Simulation summary

Calculations on PbIn4S7 (Pmn21) with r²SCAN+rVV10 yield a ΔE_f of -0.69 eV per atom.

With r²SCAN, we obtain for BaSn2 (Fd-3m) a number of electrons in occupied 5p states per Ba atom of 6.0, an occupied Ba 5p band centre relative to E_F of -14.34 eV, a number of electrons in occupied 5s states per Sn atom of 1.7, an occupied Sn 5s band centre relative to E_F of -6.90 eV, a number of electrons in occupied 5p states per Sn atom of 2.9 and an occupied Sn 5p band centre relative to E_F of -2.60 eV.

With r²SCAN+rVV10, we obtain for Au2Bi3 (C2/c) a V/N of 27.5 Å³/atom.

With r²SCAN+rVV10, we obtain for CoAgTe2 (R-3m) a V_zz(Ag) of -17.3 ×10²¹ V/m², an Ag-site field-gradient asymmetry parameter of 0.00, a V_zz(Co) of 4.51 ×10²¹ V/m², a Co-site field-gradient asymmetry parameter of 0.00, a magnitude of C_Q(Co) of 45.8 MHz and a maximum cobalt nuclear quadrupole resonance (NQR) frequency of 9.82 MHz.